Calculated properties

When a 2D sheet of Bi1 Sb1 Se1 Te2 (space group R3m) (3L) is calculated with PBE+D3(BJ) (remark: doubtful), the E_vac − E_CBM is 4.45 eV.
We ran PBE on the (101̄0) face of cinnabar CdTe (thickness t = 9.1 Å) and found that its E_vac − E_CBM is 4.34 eV. As measured, CdTe (zinc blende, F-43m) has an electron affinity of 4.28 eV (300 K).
When the (110) face of O4 Si1 Th1 (space group I4₁/amd) (thickness t = 5.0 Å) is calculated with HSE06, the E_vac − E_CBM is 2.53 eV.
When a 2D sheet of ordered Sn₀.₅Ge₀.₅Se (space group Pmc2₁) (3L) is calculated with rVV10 (remark: doubtful), the E_vac − E_CBM is 4.47 eV.
We ran HSE06 on the (112̄0) face of MgZrN₂ (magnesium zirconium nitride) (space group R3̄m) (thickness t = 4.8 Å) and found that its E_vac − E_CBM is 3.14 eV.
We ran PBEsol on the (112̄0) face of N-phase NaNbO₃ (thickness t = 8.2 Å) and found that its E_vac − E_CBM is 4.07 eV.
We ran PBE on the (010) face of N2 O2 W1 Zr1 (space group Pc) (thickness t = 15.3 Å) and found that its E_vac − E_CBM is 4.90 eV.
When the (001) surface of HfTiO4 (space group P21) (5.0 Å film) is calculated with LDA, the E_vac − E_CBM is 2.46 eV.